Computed values

Fe₃Ni₄Ga (I4/mmm) | r2SCAN | largest site-resolved magnetic moment 3.03 Bohr magnetons | μ_0M_s 1.43 T | unsigned degree of spin polarisation at E_F 40 % | ferromagnetic stabilization energy relative to the lowest competing magnetic order 36 meV per magnetic atom
VMnB3 (Cmcm) | r2SCAN | largest site-resolved magnetic moment 2.23 Bohr magnetons | μ_0M_s 0.00 T | unsigned degree of spin polarisation at E_F 0.00 % | ferromagnetic stabilization energy relative to the lowest competing magnetic order -23 meV per magnetic atom
CaMnSb₂ (P4/nmm) | r2SCAN | largest site-resolved magnetic moment 4.11 Bohr magnetons | μ_0M_s 0.00 T | unsigned degree of spin polarisation at E_F 0.00 % | ferromagnetic stabilization energy relative to the lowest competing magnetic order -311 meV per magnetic atom
FeP₂O₆ (C2/c) | r²SCAN+U | largest site-resolved magnetic moment 3.48 Bohr magnetons | μ_0M_s 0.00 T | ferromagnetic stabilization energy relative to the lowest competing magnetic order -1 meV per magnetic atom
MnFeGa (P6₃/mmc) | r2SCAN | largest site-resolved magnetic moment 3.50 Bohr magnetons | μ_0M_s 1.75 T | unsigned degree of spin polarisation at E_F 71 % | ferromagnetic stabilization energy relative to the lowest competing magnetic order 30 meV per magnetic atom
La5Sb3 (P63/mcm) | r2SCAN (remark: the magnetic order is undecided) | largest site-resolved magnetic moment 0.30 Bohr magnetons | μ_0M_s 0.08 T | unsigned degree of spin polarisation at E_F 16 % | ferromagnetic stabilization energy relative to the lowest competing magnetic order 2 meV per magnetic atom
CuZnW₂O₈ (P1̄) | r²SCAN+U (remark: the magnetic order is undecided) | largest site-resolved magnetic moment 0.70 Bohr magnetons | μ_0M_s 0.09 T | ferromagnetic stabilization energy relative to the lowest competing magnetic order -1 meV per magnetic atom
ZrTi2 (P6/mmm) | r2SCAN | largest site-resolved magnetic moment 0.77 Bohr magnetons | μ_0M_s 0.00 T | unsigned degree of spin polarisation at E_F 0.00 % | ferromagnetic stabilization energy relative to the lowest competing magnetic order -16 meV per magnetic atom
Co₂CuGe₂ (P3m1) | r2SCAN (remark: the magnetic order is undecided) | largest site-resolved magnetic moment 0.92 Bohr magnetons | μ_0M_s 0.00 T | unsigned degree of spin polarisation at E_F 0.00 % | ferromagnetic stabilization energy relative to the lowest competing magnetic order -1 meV per magnetic atom
TbMnO₄ (I4₁/amd) | r²SCAN+U (remark: 4f moments left out) | largest site-resolved magnetic moment 1.53 Bohr magnetons | μ_0M_s 0.00 T | ferromagnetic stabilization energy relative to the lowest competing magnetic order -6 meV per magnetic atom
Fe₆CoGe (R3̄m) | r2SCAN | largest site-resolved magnetic moment 2.93 Bohr magnetons | μ_0M_s 2.18 T | unsigned degree of spin polarisation at E_F 37 % | ferromagnetic stabilization energy relative to the lowest competing magnetic order 47 meV per magnetic atom
Ca2BiMnO6 (P21/c) | HSE06 | largest site-resolved magnetic moment 3.30 Bohr magnetons | μ_0M_s 0.00 T | ferromagnetic stabilization energy relative to the lowest competing magnetic order -12 meV per magnetic atom
YMnSi (Pnma) | r2SCAN | largest site-resolved magnetic moment 3.66 Bohr magnetons | μ_0M_s 0.00 T | unsigned degree of spin polarisation at E_F 0.00 % | ferromagnetic stabilization energy relative to the lowest competing magnetic order -116 meV per magnetic atom
Fe₇Ga (I4/mmm) | r2SCAN | largest site-resolved magnetic moment 2.71 Bohr magnetons | μ_0M_s 2.19 T | unsigned degree of spin polarisation at E_F 35 % | ferromagnetic stabilization energy relative to the lowest competing magnetic order 81 meV per magnetic atom
L12 Ni3Pt (Pm-3m) | r2SCAN | largest site-resolved magnetic moment 0.90 Bohr magnetons | μ_0M_s 0.70 T | unsigned degree of spin polarisation at E_F 76 % | ferromagnetic stabilization energy relative to the lowest competing magnetic order 82 meV per magnetic atom [lab value: saturation moment per atom 0.415 μB (Cu3Au type, 0 K, ordered state)]
Fe₉Ti₇O₂₄ (P1) | r²SCAN+U (remark: the magnetic order is undecided) | largest site-resolved magnetic moment 3.93 Bohr magnetons | μ_0M_s 0.77 T | ferromagnetic stabilization energy relative to the lowest competing magnetic order -32.1 meV per magnetic atom
Sc₂Mg (Cmcm) | r2SCAN (remark: the magnetic order is undecided) | largest site-resolved magnetic moment 0.32 Bohr magnetons | μ_0M_s 0.17 T | unsigned degree of spin polarisation at E_F 9 % | ferromagnetic stabilization energy relative to the lowest competing magnetic order 2 meV per magnetic atom
YFe₄B (P6/mmm) | r2SCAN | largest site-resolved magnetic moment 2.80 Bohr magnetons | μ_0M_s 1.24 T | unsigned degree of spin polarisation at E_F 6 % | ferromagnetic stabilization energy relative to the lowest competing magnetic order 24 meV per magnetic atom
ScWO₄ (Cmmm) | r²SCAN+U | largest site-resolved magnetic moment 0.45 Bohr magnetons | μ_0M_s 0.00 T | ferromagnetic stabilization energy relative to the lowest competing magnetic order -2 meV per magnetic atom
CrTiO4 (I41md) | r²SCAN+U | largest site-resolved magnetic moment 1.85 Bohr magnetons | μ_0M_s 0.39 T | unsigned degree of spin polarisation at E_F 100 % | ferromagnetic stabilization energy relative to the lowest competing magnetic order 24 meV per magnetic atom
Li₄Ni₃Ti₃Nb₂O₁₆ (Cm) | r²SCAN+U | largest site-resolved magnetic moment 1.67 Bohr magnetons | μ_0M_s 0.00 T | ferromagnetic stabilization energy relative to the lowest competing magnetic order -2 meV per magnetic atom
Ti2Ni3Zn (P-3m1) | r2SCAN (remark: the magnetic order is undecided) | largest site-resolved magnetic moment 0.17 Bohr magnetons | μ_0M_s 0.00 T | unsigned degree of spin polarisation at E_F 0.00 % | ferromagnetic stabilization energy relative to the lowest competing magnetic order 0.0 meV per magnetic atom
Ca₄Mo₃O₁₀ (I4/mmm) | r2SCAN | largest site-resolved magnetic moment 0.76 Bohr magnetons | μ_0M_s 0.00 T | unsigned degree of spin polarisation at E_F 0.00 %
Tl₂MnSnTe₄ (I4̄2m) | HSE06 | largest site-resolved magnetic moment 4.54 Bohr magnetons | μ_0M_s 0.00 T | ferromagnetic stabilization energy relative to the lowest competing magnetic order -9 meV per magnetic atom